DFT results

Compound, Symmetry, System, expt., Functional, Remark, Result
HfTiFe₈Zn₂, P4̄m2, (2+2) SL, -, GGA-PBEsol, doubtful, electronic density of states near the Fermi level (within about 0.4 eV) 0.817 states/eV per atom; spin polarization near the Fermi level -2.17 %; highest spin moment of any atom 1.599 μ_B
AgInS₂, R3̄m, -, -, r²SCAN, -, enthalpy of formation -0.55 eV/atom
α-USi₂, -, -, "formation enthalpy = -129.7 kJ/mol (tetragonal, 298 K)", r²SCAN, -, enthalpy of formation -0.27 eV/atom
ZrTiSi, P4/nmm, (1+1) SL, -, PET-MAD-S 1.6 (machine-learned potential), -, enthalpy of formation -0.48 eV/atom
Cd₃Zn₃Se₂Te₄, Pm, -, -, Stillinger-Weber (force field), -, bulk modulus B_0 55 GPa
AlSb, P4₂/mnm, -, AlSb (F-43m): refractive index = 3.5 (at the band-gap energy), LDA, -, onset energy of strong light absorption (abs. coeff. 10/μm) 2.031 eV; reflectance (589 nm) 42.17 %; n(589 nm) 4.628; extinction coefficient κ (λ = 589 nm) 0.584; n(193 nm) 0.644; extinction coefficient κ (λ = 193 nm) 2.171
BeGa₂Te₄, I4̄, -, -, r²SCAN, -, atomic volume 28.9 Å^3/atom
Sc₂SeSF₂, P2₁/m, (2+2) SL, -, r²SCAN, -, calculated energy band gap 0.89 eV